Simulation summary

| compound | case | method | remark | ΔH relative to AbA BcB [meV per unit cell] | vertical distance between the nearest atomic planes of adjacent layers [Å] |
|---|---|---|---|---|---|
| R-stacked bilayer MoSe2 halfway between the AbA BcB and AbA CaC stackings | out-of-plane pressure of 1 GPa, stacking labeled bottom to top, anions in uppercase | rev-vdW-DF2 | not checked against measurements; sensitive to the choice of valence shells | 24.30 | 3.152 |